Within r2SCAN, BaPd₃Sb₂ (space group #12) is found to have a density of states at the Fermi level with spin-orbit coupling of 0.45 per eV per atom.